First-principles data

Formula & Space group & Functional & Result \\
\hline
Rb2InGaBr6 & Fm-3m & HSE06 hybrid DFT & theoretical least direct gap 2.03 eV; theoretical band gap with spin-orbit coupling 1.22 eV \\
AuPd$_2$Sb & P4/mmm & r2SCAN meta-GGA & width of hyperbolic range 0.00 eV; mean interband ε2 from 800 to 2500 nm 35 \\
SnGaInO$_5$ & P2/m & r2SCAN meta-GGA & mean Bader charge (In) 2.00 e; mean Bader charge (Ga) 1.95 e; mean Bader charge (Sn) 2.60 e; mean Bader charge (O) -1.31 e \\
Al$_3$PtCa$_3$ & C2/m & r2SCAN meta-GGA & colour CIELAB (L*) 82; colour CIELAB (a*) 0.00; colour CIELAB (b*) 5; colour CIELAB (C*) 5 \\
Pd2InBi & P4/mmm & r2SCAN meta-GGA & width of hyperbolic range 0.00 eV; mean interband ε2 from 800 to 2500 nm 26 \\
NiMoO$_9$P$_2$ & Pnma & r2SCAN+U & theoretical band gap 1.42 eV \\
Ti$_3$PtN$_2$ & P6$_3$/mmc & r2SCAN meta-GGA & bulk modulus 246 GPa \\
Pt$_2$Mg$_5$ & Ibam & r2SCAN meta-GGA & unscreened plasma energy of free electrons 6.02 eV; least unscreened plasma energy over polarisations 5.42 eV; lowest plasmon 11.72 eV; plasmonic quality −ε1/ε2 at 633 nm 1.2; sunlight absorbed by an opaque piece 26 %; daylight through a 10 nm film 34 % \\
cupric selenite (CuSeO$_3$) & Pbca & r2SCAN meta-GGA & energy above hull 0.0 meV/atom; cohesive energy 3.78 eV/atom; density 4.93 g/cm³ \\
RhPt7B3 & Cm & r2SCAN meta-GGA & plasma frequency 5.05 eV; rms Fermi velocity 5.40 ×10⁵ m/s; resistivity times mean free path 11.3 ×10⁻¹⁶ Ω m²; lowest plasma frequency 4.44 eV; highest plasma frequency 5.70 eV; resistivity times mean free path along best axis 9.59 ×10⁻¹⁶ Ω m² \\
Zn$_5$TiSc$_4$ & P4/mmm & r2SCAN meta-GGA & states at the Fermi level 0.67 per eV per atom \\
MoW$_2$Te$_2$Se$_4$ & P3m1 & r2SCAN+rVV10 & volume 22.9 Å³ per atom \\
YLa$_3$Sb$_2$ & Ibam & r2SCAN+rVV10 & states at the Fermi level 0.58 per eV per atom \\
Zn$_2$Mg$_3$As$_4$ & C2/m & r2SCAN meta-GGA & resistivity times mean free path along worst axis 93.2 ×10⁻¹⁶ Ω m² \\
Bi$_3$Sr$_2$ & Pnna & r2SCAN+rVV10 & states at the Fermi level per eV per atom of its element (Sr 4d) 0.12; states at the Fermi level per eV per atom of its element (Bi 6s) 0.025; states at the Fermi level per eV per atom of its element (Bi 6p) 0.31 \\
LiTl2CoF6 & Immm & r2SCAN+U & hole mass (along a) 1.4 m_e; hole mass (along b) 1.8 m_e; hole mass (along c) 6.8 m_e \\
Pt$_2$Rh$_3$Fe$_3$ & Pmmm & r2SCAN meta-GGA & formation energy -0.21 eV per atom \\
Mg$_2$LaSr & P4/mmm & r2SCAN meta-GGA & width of hyperbolic range 0.00 eV; mean interband ε2 from 800 to 2500 nm 33 \\
Al$_2$ZnCa$_2$ & C2/m & r2SCAN meta-GGA & shear modulus 28.0 GPa; Young's modulus 69.9 GPa; Poisson ratio 0.25; density 2.75 g/cm³; hydrostatic bulk modulus 46.1 GPa; universal anisotropy index 0.15 \\
RhFe$_3$Ti$_4$ & P4/mmm & r2SCAN meta-GGA & site moments (Rh) 0.11 μB \\
AsClF2 & #40 & r2SCAN+rVV10 & hole mass (along b) 1.8 m_e; hole mass (along c) 3.0 m_e \\
ScRh3B2 & P6/mmm & r2SCAN meta-GGA & electrons per atom (filled shells, Sc 3d) 1.7; band centre from the Fermi level (filled shells, Sc 3d) -2.21 eV; electrons per atom (filled shells, Rh 4d) 8.2; band centre from the Fermi level (filled shells, Rh 4d) -3.75 eV; electrons per atom (filled shells, B 2p) 2.4; band centre from the Fermi level (filled shells, B 2p) -4.94 eV \\
VNaK$_2$OF$_5$ & I4mm & r2SCAN+U & electron density of states mass 13 m_e; effective density of conduction states at 300 K 1.2e+21 per cm³; distance to the next conduction band of its spin 0.00 eV; distance to the conduction bottom of the other spin 0.78 eV; hole mass 14 m_e; hole density of states mass 11 m_e \\
AgCr2Te4 & Fd-3m & r2SCAN+rVV10 & interband ε2 (0.5 eV) 19; interband ε2 (0.75 eV) 14; interband ε2 (1 eV) 20; interband ε2 (1.25 eV) 6.4; interband ε2 (1.5 eV) 6.1; interband ε2 (2 eV) 7.8 \\